{"compound": "ZrGe3O8", "space_group": "Cmmm", "method": "MACE-MPA-0 (machine-learned potential)", "K0 [GPa]": 184}